CrRhPtPd (Pm), neutral Pd_Pt, calculated in a cell of 32 atoms by HSE06 → density of states within about 0.4 eV of the Fermi level 0.534 states/eV per atom, net spin moment of the cell 0.000 μB, largest spin moment on one atom 3.230 μB
Rh5PtAl6 (Cmmm), neutral v_Al (next to 6 Al, 1 Pt and 7 Rh), 36-atom supercell, elemental reference states by MACE-MPA-0 (machine-learned potential) → formation energy 2.20 eV
In5Ga3PAs7 (Pmm2), Si_Ga (next to 3 As and 1 P), 1 of 6 replaced by SevenNet-0 (machine-learned potential) → substitution energy 0.67 eV
η2-AlCu (C2/m), Hg substituting for Al (next to 3 Al and 8 Cu), 10% Hg by HSE06 → density of states within about 0.4 eV of the Fermi level 0.188 states/eV per atom
thortveitite-type In2Si2O7, W_Si, with 16.7% tungsten by DD-RSH-CAM → computed widest gap near the Fermi level 3.744 eV, computed gap between filled and empty levels 2.066 eV, net spin moment of the cell 2 μB, largest spin moment on one atom 0.956 μB
FeCoPd2 (100) (I4/mmm), 5.6 Å thin film by PBEsol → mean distance to the nearest neighbour 2.568 Å, distance between the film's outermost nuclei 3.791 Å, shortest distance between two atoms 2.525 Å
Fe5Ga (C2/m) by HSE06 → volume 12.7 Å³ per atom
chalcopyrite CuInTe2, W_In, with 10% tungsten by r²SCAN → lattice constant a 6.209 Å, lattice constant c 12.47 Å, mean distance from the doped site to its 4 nearest neighbours 2.629 Å, change in volume per atom -0.907 %
TlAsTe2 (R3m), (11-20) surface, 10.4 Å film by r²SCAN → surface energy 0.19 J/m²
ZrZnGa2 (P4/mmm), neutral Zr vacancy, 32-atom cell by r2SCAN+SOC → density of states within about 0.4 eV of the Fermi level 0.291 states/eV per atom
TaWMo2Se8 (Imm2), Al_Mo, 1 of 4 replaced by rMS-RPBEl (remark: doubtful: it includes the strain energy of another functional's geometry) → substitution energy 2.73 eV
Ba5Sr2, (11-20) thin film, around 10 Å thick, {110} surface in the parent cubic setting, substitutional Ca on the outermost Ba sites by r²SCAN → work function 2.54 eV
BaAg2TiF8 (P2/m), In_Ti, 1 of 4 replaced by r²SCAN (remark: doubtful: two programs disagree under PBEsol) → lattice constant c 5.477 Å
CdHfN2 (P3m1) by HSE06 → lattice constant a 3.313 Å, lattice constant c 5.726 Å, density 9.727 g/cm³, mean distance to the nearest neighbour 2.178 Å, mean distance from Cd to its 4 nearest neighbours 2.292 Å
orthorhombic PbZrO3, P_O (site 5 of 5), 1 of 24 replaced by HISS (remark: doubtful) → computed widest gap near the Fermi level 1.288 eV
TiIrCuAl (110) (F-43m), 6.4 Å thin film by HISS+SOC → work function 4.37 eV
NiAl12 (Im-3), (001) surface, 3.7 Å film by PBEsol → surface energy 1.11 J/m²
Pb3Sn2S4Se (I4mm) by PET-OMAD-S (machine-learned potential) → lowest optical phonon at the zone centre (negative if imaginary) -62.15 cm⁻¹
Zr6GaBi (Pm-3), Hg_Ga, 1 of 4 replaced by LDA (remark: doubtful: it includes the strain energy of another functional's geometry) → substitution energy 0.06 eV
Hf4TaN4 (001) (I4/m), 4.5 Å thin film by SCAN+rVV10 → density of states within about 0.2 eV of the Fermi level 0.462 states/eV per atom
KNaMg2Bi2 (P4mm), Te substituting for Bi (site 1 of 2), 1 in 8 by r²SCAN → lattice constant a 4.832 Å, lattice constant c 8.180 Å, mean distance from the doped site to its 4 nearest neighbours 2.969 Å, change in volume per atom 0.915 %
TaNbCrRu (110) (P4mm), 10.9 Å thin film by WC → density of states within about 0.2 eV of the Fermi level 1.010 states/eV per atom
Zr3Ti5PN7 (C222), middle pair by HSE06 (remark: doubtful: it includes the strain energy of another functional's geometry) → interaction energy of the pair (negative for attraction) 0.790 eV
Ti2ZnN (P63/mmc), F substituting for N, 1 in 8 by HSE06 → substitution energy 1.65 eV